DFT results

DFT-r2SCAN run on amorphous InGaZnO4 with a low mass density of 5.24 g cm⁻³, O atom (bonded to 1 In, 1 Ga and 1 Zn at 1.80 to 2.05 Å), quenched structure 4, no defects (remark: such values missed their lab check; a learned potential made the glass) finished: NQCC C_Q for ¹⁷O = -5.37 MHz, quadrupolar asymmetry = 0.69